{"formula": "ordered Ge0.125Si0.875", "sg": "P-43m", "case": "+2% [111] uniaxial strain, lateral dimensions fixed", "xc": "GFN1-xTB (tight binding)", "lowest optical phonon at the zone centre (negative if imaginary) [cm⁻¹]": 103.6}
{"formula": "ordered K2Se0.25S0.75", "sg": "Pm-3m", "xc": "AM05", "volume [Å³ per atom]": 35.0}
{"formula": "Ag2LaLi", "sg": "P4/mmm", "case": "-0.8% strain applied along the [110] axis", "xc": "PW91", "density of states within about 0.2 eV of the Fermi level [states/eV per atom]": 0.674, "mean Fermi velocity [10⁵ m/s]": 5.157, "energy relative to the unstrained cell [meV/atom]": 0.198, "uniaxial stress, positive in tension [GPa]": -0.197}
{"formula": "Ba2O6SnZr", "sg": "P4/mmm", "xc": "WC", "electron effective mass [electron masses]": 0.31}
{"formula": "BiCaFZn", "sg": "P4/nmm", "xc": "HSEsol", "calculated smallest direct gap [eV]": 0.827}
{"formula": "Fe4Pd", "sg": "Fmmm", "case": "on the lattice of Fe4Ni", "xc": "DFT (PBEsol)", "magnetic moment [μB per atom]": 1.79}
{"formula": "InTe", "sg": "C2/m", "case": "in the InSe lattice", "xc": "optB88-vdW", "lowest optical phonon at the zone centre (negative if imaginary) [cm⁻¹]": 38.38}
{"formula": "Co3Fe2Ni3", "sg": "P4mm", "case": "(001) biaxial strain, ε = +1.5%", "xc": "EAM (force field)", "volume [Å³ per atom]": 11.2}
{"formula": "Li2NbO6Ta", "sg": "R3", "case": "(0001) biaxial strain, ε = -2.4%", "xc": "DFT (PBE)", "lattice constant a [Å]": 5.062, "lattice constant c [Å]": 14.15, "density [g/cm³]": 6.089, "mean distance to the nearest neighbour [Å]": 1.918, "shortest distance from O to its first shell of neighbours [Å]": 1.893, "longest distance from O to its first shell of neighbours [Å]": 2.268}
{"formula": "ordered MoS0.5Se1.5", "sg": "P-3m1", "case": "(0001) biaxial strain, ε = +0.75%", "xc": "PBE+D3(BJ)", "hole mass (harmonic mean over directions) [m_e]": 0.866, "energy relative to the unstrained cell [meV/atom]": 1.391, "mean in-plane stress, positive in tension [GPa]": 1.706}
{"formula": "1T-PdTe2", "xc": "vdW-DF-cx", "remark": "doubtful", "mean Fermi velocity [10⁵ m/s]": 6.177}
{"formula": "Al2CoTi", "sg": "P4/mmm", "xc": "PET-OMat-S (machine-learned potential)", "volume [Å³ per atom]": 14.1}